First-principles data

- amorphous In-Ga-Zn oxide (In:Ga:Zn = 4:1:1), O atom (bonded to 2 In, 1 Ga and 1 Zn at 1.89 to 2.35 Å), defect-free, quenched sample 5: DFT-r2SCAN (remark: such values missed their lab check; a learned potential made the glass) electric quadrupole coupling constant C_Q of the O-17 nucleus -1.30 MHz, quadrupolar asymmetry parameter η_Q 0.69